Simulation summary

When the point defect Pd_Zr in monoclinic zirconia in No. 14 is calculated with HSE06 (remark: a charge may not be stable), the zero phonon line (electron capture at charge -1) is 2.90 eV, the relaxation energy (electron capture at charge -1) is 1.89 eV, the mean phonon energy (electron capture at charge -1) is 44 meV, the classical barrier to nonradiative capture (electron capture at charge -1) is 0.14 eV, the emission peak if radiative (electron capture at charge -1) is 1.01 eV and the emission width at 300 K (electron capture at charge -1) is 0.82 eV.
We ran HSE06 on the point defect Ru_i in hexagonal boron nitride (remark: a lower state may be missing; less sure for a partly filled d or f shell; the host's gap may be too narrow; this method missed its lab check) and found that its transition level above valence band (-1/-2) is 5.04 eV and its transition level below conduction band (-1/-2) is 0.47 eV.
When the point defect F_N in disilicon dinitride oxide in No. 36 is calculated with DD-RSH-CAM (remark: a charge may not be stable; the host's gap may be too wide), the transition level above valence band (0/-1) is 5.75 eV, the transition level below conduction band (0/-1) is 2.35 eV, the transition level above valence band (-1/-2) is 5.76 eV and the transition level below conduction band (-1/-2) is 2.35 eV.
When the gas-phase dissociative ionization e⁻ + SeCl(OMe) → SeCl + OCH3⁺ (rearranged) + 2 e⁻ is calculated with ωB97M-V//ωB97X-D3(BJ) (remark: not checked against measurements), the thermochemical threshold energy at 0 K is 9.43 eV.